Computed values

With G0W0@ωB97X-D3(BJ)//ωB97X-D3(BJ), we obtain for gaseous CrO2Br (name: bromodioxochromium) (remark: not checked against measurements) an IE of occupied level 7, numbered from the top with degenerate levels merged of 13.8 eV, an IE of occupied level 8, numbered from the top with degenerate levels merged of 13.9 eV, an IE of occupied level 9, numbered from the top with degenerate levels merged of 14.4 eV, an IE of occupied level 10, numbered from the top with degenerate levels merged of 14.5 eV, an IE of occupied level 11, numbered from the top with degenerate levels merged of 14.6 eV and an IE of occupied level 12, numbered from the top with degenerate levels merged of 15.1 eV.
Calculations on gaseous AsCl2Br (name: bromodichloroarsine) with G0W0@ωB97X-D3(BJ)//ωB97X-D3(BJ) yield an IE of occupied level 7, numbered from the top with degenerate levels merged of 14.7 eV and an IE of occupied level 8, numbered from the top with degenerate levels merged of 19.7 eV.
With G0W0@ωB97X-D3(BJ)//ωB97X-D3(BJ), we obtain for gaseous Ni(CO)3(OH2) (name: aquatricarbonylnickel) (remark: not checked against measurements) an IE of occupied level 7, numbered from the top with degenerate levels merged of 15.7 eV, an IE of occupied level 8, numbered from the top with degenerate levels merged of 16.1 eV, an IE of occupied level 9, numbered from the top with degenerate levels merged of 18.7 eV, an IE of occupied level 10, numbered from the top with degenerate levels merged of 18.9 eV, an IE of occupied level 11, numbered from the top with degenerate levels merged of 19.9 eV and an IE of occupied level 12, numbered from the top with degenerate levels merged of 33.4 eV.
With G0W0@ωB97X-D3(BJ)//ωB97X-D3(BJ), we obtain for gaseous c-Si6H12 (name: cyclohexasilane) an IE of occupied level 7, numbered from the top with degenerate levels merged of 13.0 eV, an IE of occupied level 8, numbered from the top with degenerate levels merged of 13.0 eV, an IE of occupied level 9, numbered from the top with degenerate levels merged of 15.7 eV, an IE of occupied level 10, numbered from the top with degenerate levels merged of 16.4 eV, an IE of occupied level 11, numbered from the top with degenerate levels merged of 18.1 eV and an IE of occupied level 12, numbered from the top with degenerate levels merged of 19.2 eV.
With G0W0@ωB97X-D3(BJ)//ωB97X-D3(BJ), we obtain for gaseous BH2(OtBu) (name: (tert-butoxy)borane) an IE of occupied level 7, numbered from the top with degenerate levels merged of 13.9 eV, an IE of occupied level 8, numbered from the top with degenerate levels merged of 14.5 eV, an IE of occupied level 9, numbered from the top with degenerate levels merged of 15.4 eV, an IE of occupied level 10, numbered from the top with degenerate levels merged of 15.8 eV, an IE of occupied level 11, numbered from the top with degenerate levels merged of 16.4 eV and an IE of occupied level 12, numbered from the top with degenerate levels merged of 17.1 eV.
With G0W0@ωB97X-D3(BJ)//ωB97X-D3(BJ), we obtain for gaseous Co(SiCl3)(CO)2 (name: dicarbonyl(trichlorosilyl)cobalt) (remark: not checked against measurements; a ground state's spin is unsure) an IE of occupied level 7, numbered from the top with degenerate levels merged of 10.8 eV, an IE of occupied level 8, numbered from the top with degenerate levels merged of 10.9 eV, an IE of occupied level 9, numbered from the top with degenerate levels merged of 11.1 eV, an IE of occupied level 10, numbered from the top with degenerate levels merged of 11.1 eV, an IE of occupied level 11, numbered from the top with degenerate levels merged of 11.2 eV and an IE of occupied level 12, numbered from the top with degenerate levels merged of 11.5 eV.
With G0W0@ωB97X-D3(BJ)//ωB97X-D3(BJ), we obtain for gaseous NiHCl (name: chlorohydridonickel) (remark: not checked against measurements) an IE of occupied level 7, numbered from the top with degenerate levels merged of 12.5 eV, an IE of occupied level 8, numbered from the top with degenerate levels merged of 13.0 eV, an IE of occupied level 9, numbered from the top with degenerate levels merged of 13.7 eV, an IE of occupied level 10, numbered from the top with degenerate levels merged of 14.1 eV, an IE of occupied level 11, numbered from the top with degenerate levels merged of 14.6 eV and an IE of occupied level 12, numbered from the top with degenerate levels merged of 14.9 eV.
Calculations on gaseous Co(CO)3 (name: tricarbonylcobalt) with G0W0@ωB97X-D3(BJ)//ωB97X-D3(BJ) (remark: not checked against measurements) yield an IE of occupied level 7, numbered from the top with degenerate levels merged of 14.9 eV, an IE of occupied level 8, numbered from the top with degenerate levels merged of 16.0 eV, an IE of occupied level 9, numbered from the top with degenerate levels merged of 16.3 eV, an IE of occupied level 10, numbered from the top with degenerate levels merged of 16.3 eV, an IE of occupied level 11, numbered from the top with degenerate levels merged of 19.0 eV and an IE of occupied level 12, numbered from the top with degenerate levels merged of 19.2 eV.
Calculations on gaseous InMe(NEt2) (name: (diethylamido)(methyl)indium) with G0W0@ωB97X-D3(BJ)//ωB97X-D3(BJ) (remark: not checked against measurements) yield an IE of occupied level 7, numbered from the top with degenerate levels merged of 12.3 eV, an IE of occupied level 8, numbered from the top with degenerate levels merged of 12.8 eV, an IE of occupied level 9, numbered from the top with degenerate levels merged of 13.3 eV, an IE of occupied level 10, numbered from the top with degenerate levels merged of 13.5 eV, an IE of occupied level 11, numbered from the top with degenerate levels merged of 13.8 eV and an IE of occupied level 12, numbered from the top with degenerate levels merged of 14.1 eV.
Calculations on gaseous CFI3 (name: fluorotriiodomethane) with G0W0@ωB97X-D3(BJ)//ωB97X-D3(BJ) yield an IE of occupied level 7, numbered from the top with degenerate levels merged of 17.1 eV.
With G0W0@ωB97X-D3(BJ)//ωB97X-D3(BJ), we obtain for gaseous VEt4 (name: tetraethylvanadium) (remark: not checked against measurements) an IE of occupied level 7, numbered from the top with degenerate levels merged of 12.7 eV, an IE of occupied level 8, numbered from the top with degenerate levels merged of 12.9 eV, an IE of occupied level 9, numbered from the top with degenerate levels merged of 13.1 eV, an IE of occupied level 10, numbered from the top with degenerate levels merged of 14.2 eV, an IE of occupied level 11, numbered from the top with degenerate levels merged of 14.5 eV and an IE of occupied level 12, numbered from the top with degenerate levels merged of 15.1 eV.
Calculations on gaseous Me2S (name: dimethyl sulfide) with G0W0@ωB97X-D3(BJ)//ωB97X-D3(BJ) yield an IE of occupied level 7, numbered from the top with degenerate levels merged of 19.6 eV.
With G0W0@ωB97X-D3(BJ)//ωB97X-D3(BJ), we obtain for gaseous Ir(SiH3)(CO)3 (name: tricarbonyl(silyl)iridium) (remark: not checked against measurements) an IE of occupied level 7, numbered from the top with degenerate levels merged of 12.2 eV, an IE of occupied level 8, numbered from the top with degenerate levels merged of 15.3 eV, an IE of occupied level 9, numbered from the top with degenerate levels merged of 16.3 eV, an IE of occupied level 10, numbered from the top with degenerate levels merged of 16.5 eV, an IE of occupied level 11, numbered from the top with degenerate levels merged of 16.9 eV and an IE of occupied level 12, numbered from the top with degenerate levels merged of 17.4 eV.
With G0W0@ωB97X-D3(BJ)//ωB97X-D3(BJ), we obtain for gaseous PtBr(CO) (name: bromo(carbonyl)platinum) (remark: not checked against measurements) an IE of occupied level 7, numbered from the top with degenerate levels merged of 12.2 eV, an IE of occupied level 8, numbered from the top with degenerate levels merged of 17.2 eV, an IE of occupied level 9, numbered from the top with degenerate levels merged of 17.8 eV, an IE of occupied level 10, numbered from the top with degenerate levels merged of 20.3 eV, an IE of occupied level 11, numbered from the top with degenerate levels merged of 23.1 eV and an IE of occupied level 12, numbered from the top with degenerate levels merged of 36.1 eV.
With G0W0@ωB97X-D3(BJ)//ωB97X-D3(BJ), we obtain for gaseous PPhCl2 (name: dichloro(phenyl)phosphine) an IE of occupied level 7, numbered from the top with degenerate levels merged of 12.8 eV, an IE of occupied level 8, numbered from the top with degenerate levels merged of 13.1 eV, an IE of occupied level 9, numbered from the top with degenerate levels merged of 13.3 eV, an IE of occupied level 10, numbered from the top with degenerate levels merged of 14.5 eV, an IE of occupied level 11, numbered from the top with degenerate levels merged of 14.6 eV and an IE of occupied level 12, numbered from the top with degenerate levels merged of 15.0 eV.
Calculations on gaseous CoI(CO)2 (name: dicarbonyliodocobalt) with G0W0@ωB97X-D3(BJ)//ωB97X-D3(BJ) (remark: not checked against measurements) yield an IE of occupied level 7, numbered from the top with degenerate levels merged of 9.7 eV, an IE of occupied level 8, numbered from the top with degenerate levels merged of 10.3 eV, an IE of occupied level 9, numbered from the top with degenerate levels merged of 10.7 eV, an IE of occupied level 10, numbered from the top with degenerate levels merged of 10.9 eV, an IE of occupied level 11, numbered from the top with degenerate levels merged of 11.2 eV and an IE of occupied level 12, numbered from the top with degenerate levels merged of 11.5 eV.